Calculated properties

HSE06 ΔSCF on r2SCAN geometries run on amorphous mixed oxide of indium, gallium and zinc in the atomic proportions 3:1:1, Zn atom (with a share of the trapped electrons; neighbours O at 2.07, 2.18, 2.26 and 2.38 Å; nearest metal In at 2.68 Å; 5.28 Å from the defect) at interstitial H (charge -1; as a hydroxyl; nearest metals In at 2.3 Å, Zn at 2.3 Å, Zn at 2.6 Å, In at 2.7 Å and In at 2.8 Å) (remark: not checked against measurements; a learned potential made the glass; it may ionize in a larger cell; metals trap two of the electrons, and in HSE06 such forms are almost never as stable as charge +1; without the cell's charged background, about 0.2 eV higher per unit of positive charge) finished: Zn 2p chemical shift in binding energy, referenced to the average of all Zn sites in the defect-free film = 0.00 eV
r2SCAN+rVV10 run on clean RuO₂(110), reaction MeOH → OMe* + H* (dissociative adsorption), periodic surface cell, 1.18 nm² (remark: this method missed its lab check on barriers; r2SCAN+rVV10's magnetism here may be an artefact) finished: forward reaction barrier from the adsorbed state = 0.11 eV, TS energy vs. separated reactants = -1.59 eV, reverse barrier height Eb,rev = 0.29 eV
r2SCAN+rVV10//rev-vdW-DF2 run on the reaction SiH3N(CH3)2* → N(CH3)2* + SiH3* on Si-terminated CoSi2(111) precovered with 3.4 (EtCp) per nm², 1.49 nm² cell (remark: the same calculation in rev-vdW-DF2 missed its lab check on clean surfaces' barriers; the layer has a lower arrangement that the search missed; it binds differently on the clean surface; the clean surface's cell may differ in width; the clean surface's value is doubtful) finished: ETS(covered) − ETS(clean), both relative to the gas phase = 1.45 eV
r2SCAN meta-GGA run on cubic zinc(II) selenide, point defect Ti(Zn), net spin moment: 0 μB for charge +2, 1 μB for charge +1 finished: generalised configuration coordinate offset ΔQ between the +2 and +1 charge states = 2.14 amu^½ Å, largest atomic displacement between the +2 and +1 charge states = 0.08 angstrom
r2SCAN ΔSCF on r2SCAN+rVV10 geometries run on hydroxylated hexagonal La₂O₃(0001) (10.0 OH/nm²), N atom (in C6H18N3Zr; bonded to 2 C and Zr; accepting an H bond from O; one of 3 alike) of the adsorbed product of the step O-H* + Zr(NMe2)4 → O-Zr(NMe2)3* + HNMe2, surface coverage 0.83 nm⁻² (remark: not checked against measurements; one of several forms of this termination; the surface is metastable, as it has a lower form; the product may have lower forms) finished: initial-state contribution to the N 1s core-level shift relative to N bonded to 2 C and Zr in gas-phase Zr(NMe2)4 = -1.07 eV
r2SCAN meta-GGA run on w-aluminum nitride, point defect Alᵢ, C1-symmetric defect with net charge -1 (remark: the structure may be metastable in r2SCAN; the structure changed as it relaxed) finished: minimum Al-N bond distance at the defect site = 1.829 angstrom, net spin magnetic moment = 0 μB
LAK on r2SCAN geometries run on amorphous In-Ga-Zn oxide (In:Ga:Zn = 2:1:3), H atom (of a hydroxyl; nearest O at 0.985 and 1.70 Å; its O has Ga at 1.89 Å (which has 5 O), Zn at 1.95 Å (4 O)) at interstitial H (charge -1; as a hydroxyl; nearest metals Zn at 2.4 Å, Zn at 2.5 Å, Ga at 2.5 Å, In at 2.8 Å and Ga at 3.0 Å) (remark: such values missed their lab check, which had only other elements; a learned potential made the glass; metals trap two of the electrons, and in HSE06 such forms are almost never as stable as charge +1; includes a lasting rearrangement of the glass) finished: ²H QCC (C_Q) = 0.223 MHz, quadrupole asymmetry parameter η = 0.12
RPBE on r2SCAN geometries run on orthorhombic Mo₂C (dimolybdenum carbide) [Pbcn, orthorhombic], point defect Au(Mo), chemical potentials bounded by the elemental phases or spontaneous vacancy formation, competing compounds not considered (remark: not checked against measurements) finished: solution energy of Au under Mo-rich conditions, relative to bulk Au = 2.89 eV, solution energy of Au under C-rich conditions, relative to bulk Au = 2.62 eV
r2SCAN meta-GGA run on rutile stannic oxide [P4₂/mnm, tetragonal], Ru hopping between interstitial positions, path: the lowest for long-range travel, charge +2 (remark: a change of spin could lower the barrier; a rival form or path lies close; the supercell may bias an open shell's anisotropy; not checked against measurements) finished: rate of change of the diffusion barrier with equibiaxial tensile strain in the (001) plane = 153 meV/%, change in migration barrier per unit tensile strain, uniaxial stress along [100] = 31 meV/%
ωB97M(2) with measured sublimation enthalpies and rev-vdW-DF2's formation energy of the solid run on reaction 5 MoCl5(g) + 3/2 Si2Cl6(g) + 17 H2(g) → Mo5Si3(s) + 34 HCl(g) (remark: the same calculation in ωB97M-V missed its lab check) finished: ΔH(298 K) of reaction = -0.08 eV
optB88-vdW//rev-vdW-DF2 run on reaction ScCp2Cl* → ScCp2* + Cl* on Al/Sc-terminated Al3Sc(111) precovered with 6.9 CH3 per nm², cell cross-section 2.03 nm^2 (remark: the same calculation in rev-vdW-DF2 missed its lab check on clean surfaces' barriers; it binds differently on the clean surface) finished: ETS(covered) − ETS(clean), both relative to the gas phase = 1.31 eV
r2SCAN on r2SCAN+rVV10 geometries run on isolated slab with 5 metal-atom layers built from bulk P42/nmc Hf₀.₅Zr₀.₅O₂ in the (101) orientation, indexed with a = 3.6 Å, b = 3.6 Å, c = 5.2 Å, alternating Hf/Zr layers, coverage of 6 H₂O per 45 Å² surface cell on each side (remark: the same calculation in r2SCAN+rVV10 missed its lab check; the bare film is only metastable) finished: average adsorption energy E_ads per H₂O molecule, referenced to the clean slab (negative if favourable) = -0.983 eV
DD-PBE0 on HSE06 geometries run on c-indium(III) oxide, Fᵢ–Zn(In) complex, charge -1, spin 1/2, on the In site with 6 O at a mean 2.18 Å, about C1 symmetry, nucleus: In with 6 O at 2.11 to 2.24 Å, 3.53 Å from the atom with the most spin finished: e²Qq/h of ¹¹⁵In = 127 MHz, spin density integrated over the atom's Voronoi cell = -0.001 electrons
rev-vdW-DF2 on r2SCAN+rVV10 geometries run on single Si atom on free-standing graphene, V6 vacancy (one missing hexagon), at the landing position (remark: the spin state depends on the k-mesh) finished: net spin moment = 0.00 μB, max. antiparallel local moment (PAW sphere, absolute value) = 0.52 μB, largest on-site moment in the PAW sphere, magnitude = 0.52 μB
PBEsol on r2SCAN geometries run on Rh atom inserted into amorphous TiSi₂O₆, charge state +1, EF at midgap, averaged over the lowest-energy site of each cell (remark: not checked against measurements; a learned potential made the glass; the glass settled further in some cells; this method may prefer other sites) finished: solution energy with bulk rhodium as the reference state = 2.50 eV, solution energy relative to a free Rh atom = -4.17 eV
transition-state theory on r2SCAN+rVV10 with PBEsol's prefactor run on homoepitaxial Ru adatom at the A step of Ru(0001) (square microfacet, Zn in every third edge site) (remark: this method missed its lab check on barriers; the adatom is metastable, as it's lower once it enters or rearranges the surface; the slab's magnetism may be an artefact; the added element's arrangement is assumed; the prefactor is assumed, and may be tenfold off) finished: exchange rate per path for step descent at 25 °C = 110000 s⁻¹
PBEsol ΔSCF on r2SCAN+rVV10 geometries run on clean Mo(110), C atom (in C4H11NSi; bonded to 2 H and C, and to 3 Mo of the surface) of reacted SiH3(NEt2) (split into C4H11NSi (on Mo) and 2 × H (on Mo)), surface coverage 0.89 nm⁻² (remark: its lab check passed, but had no case like this; other products may be lower) finished: EB(C 1s) (EF = 0, calibrated to one experimental line) = 284.64 eV
RPBE-D3//r2SCAN+rVV10 run on W(CO)₆ on amorphous Al₂O₃ (7.2 F per nm²), intact molecule, surface coverage 0.90 nm^-2 (remark: not checked against measurements; one small patch, and a learned potential made the glass; the surface is metastable, as it has a lower form) finished: adsorption energy E_ads (negative = exothermic) = -0.73 eV
HSE06 on r2SCAN geometries run on amorphous In-Ga-Zn oxide (In:Ga:Zn = 1:4:1), In atom (bonded to 6 O at 2.11 to 2.26 Å), defect-free, quenched sample 5 (remark: such values missed their lab check, which had only other elements; a learned potential made the glass) finished: ¹¹⁵In NMR quadrupolar coupling parameter C_Q = -147 MHz
HSE06 ΔSCF on r2SCAN+rVV10 geometries run on non-crystalline HfO₂ carrying 6.7 OH per nm² of surface, surface Hf atom (bonded to 6 O, and to F of the adsorbate; 3.3 Å below the adsorbate-free surface's top heavy atom) beside intact adsorbed CH3F, surface coverage 0.84 nm⁻² (remark: its lab check passed, but had no case like this; one small patch, and a learned potential made the glass; less sure for a transition metal in a compound) finished: ΔBE(Hf 4f7/2) vs. the substrate peak = 0.35 eV
r2SCAN+rVV10 run on unsupported GaN(100) film (NaCl structure, Fm-3m, 8 cation layers), (2×2) surface cell of 36 Å², 2 H₂O adsorbed per side (remark: not checked against measurements) finished: bulk energy of the source polymorph relative to wurtzite (P63mc) = 867.8 meV per cation
harmonic transition-state theory on optB88-vdW//rev-vdW-DF2 run on the reaction CH3CCH* → CH2CCH* + H* on Al-terminated NiAl(100) (remark: the same calculation in rev-vdW-DF2 missed its lab check on barriers) finished: log10 of the forward rate constant in s⁻¹ at 200 °C = 1.6, log10 of the forward rate constant in s⁻¹ at 300 °C = 3.6, log10 of the forward rate constant in s⁻¹ at 400 °C = 4.9, log10 of the backward rate constant in site⁻¹ s⁻¹ at 300 °C and unit coverages = 0.5, log10 of the reactive sticking coefficient at 300 °C = 0.0
ωB97M-V/SMD//B3LYP-D4 with 12 explicit outer waters and a learned potential's vibrations run on the aqueous conversion of [Zn(C6H6NO6)(H2O)2]⁻ (octahedral, singlet, ligand bound by 1 amine N and 3 carboxyl O) to [Zn(C6H6NO6)(H2O)3]⁻ (octahedral, singlet, ligand bound by 1 amine N and 2 carboxyl O), balanced by liquid water; ligand, in any protonation state: nitrilotriacetate (remark: not checked against measurements; unsure by about 10 kJ/mol) finished: ΔG°(25 °C) = 2.0 kJ/mol
HSE06 on r2SCAN geometries run on a-In-Zn-O (cation ratio In:Zn = 5:1), O atom (bonded to 2 In and 2 Zn at 2.00 to 2.27 Å), pristine structure from quench run 3 (remark: such values missed their lab check; a learned potential made the glass) finished: ¹⁷O quadrupole coupling C_Q (eQV_zz/h) = 3.55 MHz